Calculated properties

Y2CrZnAs2O2 (P-4m2) was studied in r2SCAN, where its R(450 nm) equals 34 %, its R(550 nm) equals 29 %, its R(633 nm) equals 25 % and its R(650 nm) equals 24 %.

Within r2SCAN, Ti2CrRu (P4/mmm) is found to have a R(450 nm) of 55 %, a R(550 nm) of 54 %, a R(633 nm) of 56 % and a R(650 nm) of 56 %.

Within r²SCAN+rVV10, BaCaAs (I4/mmm) is found to have a R(450 nm) of 36 %, a R(550 nm) of 31 %, a R(633 nm) of 27 % and a R(650 nm) of 28 %.

Ba4Se3Br (I4/mmm) was studied in r²SCAN+rVV10, where its R(450 nm) equals 13 %, its R(550 nm) equals 9 %, its R(633 nm) equals 5 % and its R(650 nm) equals 5 %.

La2Ni4SnP3 (P-4m2) was studied in r2SCAN, where its R(450 nm) equals 43 %, its R(550 nm) equals 45 %, its R(633 nm) equals 47 % and its R(650 nm) equals 47 %.

Within r2SCAN, Ag2Au2Zn7 (C2/m) is found to have a R(450 nm) of 70 %, a R(550 nm) of 75 %, a R(633 nm) of 77 % and a R(650 nm) of 77 %.

RhGa2 (Pnma) was studied in r2SCAN, where its R(450 nm) equals 50 %, its R(550 nm) equals 47 %, its R(633 nm) equals 48 % and its R(650 nm) equals 48 %.

Rh2GaB2 (I4/mmm) was studied in r2SCAN, where its R(450 nm) equals 42 %, its R(550 nm) equals 31 %, its R(633 nm) equals 34 % and its R(650 nm) equals 35 %.

CrFeB (Ima2) was studied in r2SCAN, where its R(450 nm) equals 53 %, its R(550 nm) equals 57 %, its R(633 nm) equals 56 % and its R(650 nm) equals 56 %.

Mo4AlGeC2 (P-6m2) was studied in r2SCAN, where its R(450 nm) equals 45 %, its R(550 nm) equals 52 %, its R(633 nm) equals 62 % and its R(650 nm) equals 64 %.

Within r2SCAN, CaMg4Zn2 (Cmmm) is found to have a R(450 nm) of 77 %, a R(550 nm) of 73 %, a R(633 nm) of 75 % and a R(650 nm) of 77 %.

YHf2Ru3 (P4/mmm) was studied in r2SCAN, where its R(450 nm) equals 42 %, its R(550 nm) equals 48 %, its R(633 nm) equals 53 % and its R(650 nm) equals 54 %.

Mg3IrGa3Ge2 (P-62m) was studied in r2SCAN, where its R(450 nm) equals 56 %, its R(550 nm) equals 55 %, its R(633 nm) equals 51 % and its R(650 nm) equals 51 %.

PtCu5Zn6 (Immm) was studied in r2SCAN, where its R(450 nm) equals 44 %, its R(550 nm) equals 76 %, its R(633 nm) equals 90 % and its R(650 nm) equals 90 %.

Ti6Ta2Mo (P-3) was studied in r2SCAN, where its R(450 nm) equals 54 %, its R(550 nm) equals 59 %, its R(633 nm) equals 64 % and its R(650 nm) equals 64 %.

Within r²SCAN+rVV10, Tl3BiPo (P21/m) is found to have a R(450 nm) of 58 %, a R(550 nm) of 56 %, a R(633 nm) of 56 % and a R(650 nm) of 56 %.

Sc2Hf3Zn2 (R3m) was studied in r2SCAN, where its R(450 nm) equals 55 %, its R(550 nm) equals 57 %, its R(633 nm) equals 55 % and its R(650 nm) equals 55 %.

TiCu2Au (F-43m) was studied in r2SCAN, where its R(450 nm) equals 49 %, its R(550 nm) equals 43 %, its R(633 nm) equals 51 % and its R(650 nm) equals 53 %.

Within r2SCAN, SrMg5Sn2 (Immm) is found to have a R(450 nm) of 65 %, a R(550 nm) of 59 %, a R(633 nm) of 59 % and a R(650 nm) of 60 %.

Within r2SCAN, Cu3Zn2Si (P63/mmc) is found to have a R(450 nm) of 69 %, a R(550 nm) of 67 %, a R(633 nm) of 66 % and a R(650 nm) of 65 %.

Y8GeAs4S3 (R-3m) was studied in r2SCAN, where its R(450 nm) equals 31 %, its R(550 nm) equals 27 %, its R(633 nm) equals 28 % and its R(650 nm) equals 28 %.

Within r2SCAN, Pd5AuSe8 (F-43m) is found to have a R(450 nm) of 56 %, a R(550 nm) of 54 %, a R(633 nm) of 55 % and a R(650 nm) of 54 %.

Sc2NiSi (P2_1/m) was studied in r2SCAN, where its R(450 nm) equals 48 %, its R(550 nm) equals 50 %, its R(633 nm) equals 53 % and its R(650 nm) equals 54 %.

Within r2SCAN, NbV3W4 (P4/mmm) is found to have a R(450 nm) of 57 %, a R(550 nm) of 56 %, a R(633 nm) of 58 % and a R(650 nm) of 58 %.

Sr2Pd6BP (R-3m) was studied in r2SCAN, where its R(450 nm) equals 38 %, its R(550 nm) equals 51 %, its R(633 nm) equals 52 % and its R(650 nm) equals 50 %.

CaPtBi (Pnma) was studied in r2SCAN, where its R(450 nm) equals 44 %, its R(550 nm) equals 47 %, its R(633 nm) equals 48 % and its R(650 nm) equals 48 %.

Pd2Pt6Ga (P4_2/mnm) was studied in r2SCAN, where its R(450 nm) equals 64 %, its R(550 nm) equals 69 %, its R(633 nm) equals 72 % and its R(650 nm) equals 73 %.

Within r2SCAN, Ca2Au4Zn3Ge (P-4m2) is found to have a R(450 nm) of 72 %, a R(550 nm) of 74 %, a R(633 nm) of 74 % and a R(650 nm) of 73 %.

Within r2SCAN, MgRhPt3 (Cmcm) is found to have a R(450 nm) of 66 %, a R(550 nm) of 67 %, a R(633 nm) of 68 % and a R(650 nm) of 68 %.

Within r2SCAN, Ag5AuZn4 (C2/m) is found to have a R(450 nm) of 74 %, a R(550 nm) of 76 %, a R(633 nm) of 77 % and a R(650 nm) of 77 %.

Within r2SCAN, LuB2C2 (P4/mbm) is found to have a R(450 nm) of 22 %, a R(550 nm) of 28 %, a R(633 nm) of 46 % and a R(650 nm) of 46 %.

Within r2SCAN, Ca2Ni2In (C2/c) is found to have a R(450 nm) of 52 %, a R(550 nm) of 60 %, a R(633 nm) of 61 % and a R(650 nm) of 62 %.